Computed values

Y2Ni3Si5 (Ibam) was studied in DFT (r2SCAN), where its mean Bader charge (Y) equals 1.68 e, its mean Bader charge (Ni) equals -0.83 e and its mean Bader charge (Si) equals -0.17 e. Zn2NF (I-42d) was studied in DFT (r2SCAN), where its mean Bader charge (Zn) equals 1.16 e, its mean Bader charge (N) equals -1.49 e and its mean Bader charge (F) equals -0.82 e. Within DFT (r2SCAN), PtGaTaO6 (P42nm) is found to have a mean Bader charge (Pt) of 1.72 e, a mean Bader charge (Ga) of 2.05 e, a mean Bader charge (Ta) of 3.06 e and a mean Bader charge (O) of -1.14 e. Pt8Cu2Al (C2/m) was studied in DFT (r2SCAN), where its mean Bader charge (Pt) equals -0.38 e, its mean Bader charge (Cu) equals 0.42 e and its mean Bader charge (Al) equals 2.23 e. MnCo3Pt4 (Pmma) was studied in DFT (r2SCAN), where its mean Bader charge (Mn) equals 0.99 e, its mean Bader charge (Co) equals 0.54 e and its mean Bader charge (Pt) equals -0.65 e. Within r2SCAN+rVV10, Y(OH)2Br (P21/m) is found to have a mean Bader charge (Y) of 2.27 e, a mean Bader charge (O) of -1.35 e, a mean Bader charge (H) of 0.58 e and a mean Bader charge (Br) of -0.75 e. Cs3PbBi2 (Ibam) was studied in r2SCAN+rVV10, where its mean Bader charge (Cs) equals 0.67 e, its mean Bader charge (Pb) equals 0.11 e and its mean Bader charge (Bi) equals -1.05 e. Within r2SCAN+U, Sr3YCoO6 (R-3c) is found to have a mean Bader charge (Sr) of 1.58 e, a mean Bader charge (Y) of 2.10 e, a mean Bader charge (Co) of 1.39 e and a mean Bader charge (O) of -1.37 e.